[r2SCAN+rVV10] FePd2Pt2 in Cm, no. 8: average volume per atom = 14.5 Å3/atom
[r²SCAN] Cu8As in I4/mmm, no. 139: average volume per atom = 12.0 Å3/atom
[MACE-MPA-0 (machine-learned potential)] Hf6Fe5Co in Immm, no. 71: average volume per atom = 15.4 Å3/atom
[GGA-PBEsol] Li2ScInTe4 in Fdd2: average volume per atom = 25.5 Å3/atom
[r²SCAN] Ge5Si in C2/m, no. 12: average volume per atom = 22.3 Å3/atom
[rev-vdW-DF2] Sn3PtS8 in P2/m, no. 10: average volume per atom = 22.0 Å3/atom
[PET-OMat-S (machine-learned potential)] LiLuNiGe in F-43m: average volume per atom = 14.9 Å3/atom
[SOGGA] AgZnCdTlS4 in I-4, no. 82: average volume per atom = 23.0 Å3/atom